Simulation summary

According to PBEsol+DMFT, a neutral Ag-on-Pt antisite (site 3 of 4) in V2Pt9Ag (space group P4/mmm) (24-atom cell) has a max. long-lived d moment (PM state) of 1.053 Bohr magnetons and a maximum equal-time d-shell moment of 2.095 Bohr magnetons.

According to PBEsol+DMFT, NbAlC (space group No. 129) has a max. long-lived d moment (PM state) of 0.052 Bohr magnetons and a maximum equal-time d-shell moment of 1.671 Bohr magnetons.

According to PBEsol+DMFT, VSnS4 (space group Imma) has a max. long-lived d moment (PM state) of 0.908 Bohr magnetons and a maximum equal-time d-shell moment of 1.913 Bohr magnetons.

At the PBEsol+DMFT level, a sheet of Cu2MoSe4 (space group P-42m) (2 layers) shows a max. long-lived d moment (PM state) of 0.053 Bohr magnetons and a maximum equal-time d-shell moment of 1.753 Bohr magnetons.